Within PBE, NbVZn6 (space group P4/mmm, No. 123) (under biaxial strain of +1.5% in the (001) plane) is found to have a density of electronic states g(E) within roughly 0.2 eV on either side of the Fermi level of 0.455 states/eV per atom, a strain energy Es of 3.119 meV per atom and a mean in-plane stress (negative in compression) of 2.648 GPa.
Within WC, SrPbHf2O6 (space group I-42m, No. 121) (remark: doubtful: it includes the strain energy of another functional's geometry) is found to have a formation energy from the elements of -3.04 eV atom⁻¹.
Within LDA, Ba2BiNbO6 (space group P4/mmm, No. 123) (at a pressure of 6 GPa) is found to have a density of electronic states g(E) within roughly 0.2 eV on either side of the Fermi level of 0.136 states/eV per atom.
Ga2Se2Te (space group R3m, No. 160) was studied in r²SCAN+D4, where its computed Eg equals 0.00 eV.
cubic Na3Bi was studied in PET-OMat-S (machine-learned potential), where its atomic volume equals 28.7 Å^3/atom.
Cr6Cu2CN (space group Fm-3m, No. 225) (under biaxial strain of +3.6% in the (111) plane) was studied in PBEsol, where its density of electronic states g(E) within roughly 0.2 eV on either side of the Fermi level equals 1.325 states/eV per atom, its strain energy Es equals 25.95 meV per atom and its mean in-plane stress (negative in compression) equals 10.73 GPa.
Within BLYP, CoNi4Si10 (space group R-3m, No. 166) (under biaxial strain of -1.2% in the (0001) plane) is found to have a density of electronic states g(E) within roughly 0.4 eV on either side of the Fermi level of 0.212 states/eV per atom.
Within PET-MAD-S 1.6 (machine-learned potential), TaSiC2 (space group P3m1, No. 156) is found to have a bulk modulus of 209 GPa.
Within PBE, Fe2IrPd5 (space group I4/mmm, No. 139) (at a pressure of 8 GPa) is found to have a density of electronic states g(E) within roughly 0.2 eV on either side of the Fermi level of 0.908 states/eV per atom, a spin polarization around the Fermi energy of -27.33 % and a largest atomic spin magnetic moment of 3.174 μB.
Within PBE, Ca2WMoO8 (space group C2, No. 5) (under uniaxial strain of -2.4% in the [010] direction) is found to have a distance from tungsten to the furthest atom in its first coordination sphere of 1.893 Å and an average lateral strain of 0.682 %.
Within PET-OMat-S (machine-learned potential), Mo3AlC2 (space group P63/mmc) is found to have a softest optical mode frequency at q = 0 (negative if unstable) of 54.74 1/cm.
WSSe (space group P3m1, No. 156) ((0001) in-plane biaxial strain of +2.4%, no out-of-plane cell relaxation) was studied in GFN1-xTB (tight binding), where its average electron effective mass equals 0.62 m_e.
Ga3Al2As4Sb (space group R3m, No. 160) ((0001) in-plane biaxial strain of +2.4%, no out-of-plane cell relaxation) was studied in PBEsol, where its average nearest-neighbor distance equals 2.494 Å, its shortest Al nearest-neighbour distance equals 2.486 Å and its distance from aluminum to the furthest atom in its first coordination sphere equals 2.685 Å.
ordered NiSi0.25Ge0.75 (space group R3, No. 146) was studied in r2SCAN (remark: doubtful: it includes the strain energy of another functional's geometry), where its formation energy from the elements equals -0.13 eV atom⁻¹.
Within PBE, RbTlBi2O4 (space group C2, No. 5) is found to have an atomic volume of 23.2 Å^3/atom.
Within PBEsol, Ta3VO10 (space group Pm, No. 6) (under biaxial strain of -0.8% in the (001) plane) is found to have an atomic volume of 13.2 Å^3/atom.